HSE06-D3//r2SCAN+rVV10 gives atomic S adsorbed on Si(100)-(2×1), with one OH and one H on each dimer, and every OH on the same side of the row (coverage 0.85 per nm²) (remark: not checked against measurements; a bond of the surface opens) an E_ads (negative for stable adsorption) of -4.66 eV.
RPA+rSE@PBEsol//r2SCAN+rVV10 predicts that AlMe3 adsorbed on α-cristobalite SiO2(101) with 2.4 OSiMe3 and 2.4 OH per nm² (intact molecule, surface coverage 0.61 nm^-2) (remark: not checked against measurements; distant slab atoms move, so it may depend on the cell's size; one of several forms of this termination; counts from the monomer, though the vapour can be largely dimers) has an E_ads (negative for stable adsorption) of -0.92 eV.